{"formula": "TiAu4", "sg": "I4/m", "xc": "r²SCAN", "remark": "With all its spins parallel, the crystal lies 13 meV per spin above this order in r2SCAN, which is far less than in the model. So its spins don't follow the model, and none of these values can be relied on", "mean atomic spin moment of titanium including its induced spin density [Bohr magnetons]": 0.54}
{"formula": "SrMgO2", "sg": "Pnma", "xc": "r2SCAN with spin–orbit coupling", "spin-splitting energy ΔE (VB) [meV]": 0.00, "linear spin-splitting coefficient for holes [eV Å]": 0.00, "CB spin splitting [meV]": 0.00, "spin-splitting strength α in the conduction band [eV Å]": 0.00}